Simulation summary

Within r2SCAN on HSE06 geometries, the (Ti_{Al}–Ga_{Al}) defect complex in aluminum nitride (charge 0, spin 1/2, about C1 symmetry, nucleus: Al with 4 N at 1.87 to 1.89 Å, 3.19 Å from the atom with the most spin) is found to have a quadrupole coupling constant CQ(²⁷Al) of 1.86 MHz and a N↑ − N↓ in the atom's Voronoi cell of 0.006 electrons.

gaseous MgCp(OtBu) (name: (tert-butoxo)(cyclopentadienyl)magnesium) was studied in G0W0@ωB97X-D3(BJ)//ωB97X-D3(BJ) (remark: not checked against measurements), where its EB of occupied level 2 (numbered from the HOMO, degenerate levels grouped) equals 9.3 eV, its EB of occupied level 3 (numbered from the HOMO, degenerate levels grouped) equals 11.9 eV, its EB of occupied level 4 (numbered from the HOMO, degenerate levels grouped) equals 12.7 eV, its EB of occupied level 5 (numbered from the HOMO, degenerate levels grouped) equals 12.7 eV, its EB of occupied level 6 (numbered from the HOMO, degenerate levels grouped) equals 13.3 eV and its EB of occupied level 7 (numbered from the HOMO, degenerate levels grouped) equals 13.6 eV.

The (F_{i}–Na_{Ca}) defect complex in calcium fluoride (space group Fm-3m) (in its lowest form at each charge) was studied in DD-r2SCAN (remark: the supercell may bias an open shell's anisotropy; not checked against measurements), where its minimum principal component of the elastic dipole tensor, charge state +1, Fermi level at the valence band maximum (positive for expansion) equals 7.4 eV, its intermediate principal double-force moment of the defect (elastic dipole, positive = expansive), charge +1, Fermi level at the top of the valence band equals 9.5 eV and its P_max(q = +1, EF = E_VBM), largest eigenvalue of the elastic dipole tensor (positive = expansion) equals 9.8 eV.

Within HSE06 on r2SCAN geometries, anatase TiO2 (I41/amd) doped with Ce on 6.25% of the Ti sites (1.8×10²¹ cm⁻³) (periodic array of neutral dopants, at the undoped r2SCAN lattice, no spin-orbit coupling) (remark: not checked against measurements) is found to have a number of free charge carriers in the host bands per impurity atom of 0.00 and a computed forbidden energy gap of the dopant-free host of 3.605 eV.

The etch step HF(g) → F (on 1 Ga) + H (on 1 O) (HF splitting its H-F bond, starting over Ga and O) on hydroxyl-covered β-phase Ga2O3(010), terminal OH 5.8 nm⁻², bridging OH 5.8 nm⁻² (1.37 nm² cell) was studied in r2SCAN+rVV10, where its computed initial thin-slab band gap including surface states equals 3.40 eV, its computed Eg of the thin slab at the TS, surface states included equals 3.42 eV and its computed band gap of the thin slab with adsorbed products, including surface states equals 3.44 eV.

The removal of one surface atom as GaCl3(g) on initially clean GaAs(110) with 6.7 adsorbed HCl molecules per nm² (1.35 nm² cell) was studied in RPBE//r2SCAN+rVV10 (remark: not checked against measurements; a rebuilt layer, which a real surface needn't reach; an upper bound), where its removal energy at the easiest site found, with any ligands taken from the surface equals 0.75 eV.

Within harmonic transition-state theory on RPBE//rev-vdW-DF2, the dissociation of adsorbed Al(CH3)3Cl into adsorbed Al(CH3)2Cl and CH3 on the Al-terminated Ni2Al3(10-11) surface (remark: no saddle, as the path falls straight to the products) is found to have a base-10 logarithm of the forward reaction rate constant in s⁻¹ at 200 °C of 5.3, a base-10 logarithm of the forward reaction rate constant in s⁻¹ at 300 °C of 6.3, a base-10 logarithm of the forward reaction rate constant in s⁻¹ at 400 °C of 7.0 and a log10 of the backward rate constant in site⁻¹ s⁻¹ at 300 °C and unit coverages of 0.1.

The ligand transfer F* + SiCl(CH3)3 → Cl* + SiF(CH3)3, which hands Cl to a top Al atom (originally bonded to 2 O and 2 F) on amorphous Al2O3 (7.2 F nm⁻²) (1.11 nm² cell) was studied in r2SCAN+rVV10 (remark: one patch of a glass that a learned potential made; the surface is metastable, as it has a lower form), where its ZPE correction to the activation energy from the adsorbed state equals 0.00 eV, its ZPE correction to ETS (referenced to separated reactants) equals 0.04 eV, its zero-point correction to the adsorption energy before reaction equals 0.04 eV and its ZPE(separated products) − ZPE(separated reactants) equals 0.00 eV.

Within PBEsol (partly with r2SCAN force constants) + T-matrix, a vacancy on O's site in monoclinic HfO2 (space group P21/c) (threefold O site, charge +2) (remark: not checked against measurements; the defect's scattering is probably a little low; a charged defect's resonance can depend on the cell's size; the host's anharmonic force constants fit less well than usual; a lower structure may have been missed; this charge state may not be the stable one) is found to have a ν_res, lowest resonant scattering frequency of phonons, sharp or broad, from phase shifts of 5.2 THz.

The etch step (*Si)2(*SiCl)SiCl + H(g) → (*Si)(*SiCl)SiHCl + *Si• (H• breaking the Si-Si back bond) on Si(100)-(2×1), with one Cl on each dimer atom (1.18 nm² cell) was studied in RPBE//r2SCAN+rVV10 (remark: r2SCAN+rVV10 missed its lab check on barriers; semilocal DFT tends to lower or remove radicals' barriers; the saddle may be that of another motion), where its intrinsic activation energy (relative to the adsorbed reactant) equals 0.08 eV, its transition-state energy vs. reactants at infinite separation equals 0.15 eV, its reverse activation barrier, Ea,rev equals 0.75 eV and its overall energy barrier (largest energy rise from any state to any later state) equals 0.15 eV.

Within DFT-HSE06, Tc_{Sn} in cassiterite (tin dioxide) (charge +1, spin 1, about C2h symmetry, nucleus: Sn with 6 O at 2.05 to 2.13 Å, 3.74 Å from the atom with the most spin, mean of 2 alike) (remark: the isotropic part lacks core polarization) is found to have a smallest-magnitude principal value of the ¹¹⁹Sn hyperfine tensor of -39.4 MHz, a ¹¹⁹Sn HFC tensor principal value (second largest in magnitude) of -39.7 MHz and a largest-magnitude ¹¹⁹Sn A-tensor principal component of -47.2 MHz.

A vacancy of Y in cubic Y2O3 (space group Ia-3) (on the Y site with 6 O neighbours at a mean 2.28 Å, net spin 0 μB at charge -1 and 1 μB at charge -2, in a metastable form at charge -2) was studied in DFT-HSE06 (remark: one charge is never the lowest (negative U); a lower electronic state was found; such values missed their lab check), where its reorganization energy in charge state -1, from the optimized geometry of charge state -2 equals 2.48 eV.

a shorted capacitor of monoclinic (P21/c) Hf0.5Zr0.5O2 (001) between RuAl(110) electrodes (8 cation planes thick, ordered alloy, clamped to the polar phase's lattice, twofold axis a along the polar phase's long axis, CsCl-type RuAl strained to fit the film, abrupt single-domain model) was studied in r2SCAN+rVV10 (remark: not checked against measurements), where its relative energy (same capacitor with a polar film = 0) equals -21 meV per formula unit and its ΔE_interfaces+field relative to the polar capacitor equals 0.12 J m-2.

Within DFT-HSE06, an N vacancy with added F near the interface of Si3N4 on the polar faces of Al0.25Ga0.75N (1.2 Å into the amorphous Si3N4 from interface 1, the metal face, (0001), of Al0.25Ga0.75N against Si3N4) (remark: one site in one model; not checked against measurements) is found to have a passivation energy ΔE_pass w.r.t. molecular F2 at EF − E_VBM = Eg/2 in Al0.25Ga0.75N (< 0 if exothermic) of -4.63 eV and a ΔEr of passivation by HF releasing 1/2 H2 (ΔEr < 0 exothermic), EF = midgap of Al0.25Ga0.75N of -1.72 eV.

Within PBE0-D3(BJ)//ωB97X-D3(BJ), the gas-phase dissociative electron attachment e⁻ + Hf(NiPr2)(OMe)3 → Hf(NiPr2)(OMe)2⁻ + OCH3 (remark: not checked against measurements) is found to have a thermochemical reaction threshold ΔE(0 K) of 4.75 eV.

Within rev-vdW-DF2//r2SCAN+rVV10, the reaction NiCl2(TMEDA)* → NiCl2(TMEDA)(g) (TMEDA = tetramethylethylenediamine) at the added Ni atom (originally bonded to 3 Ni) on Ni(111) with an adatom (1.30 nm² cell) (remark: not checked against measurements; a state may be metastable) is found to have a ΔE_des of the etch product of 2.79 eV.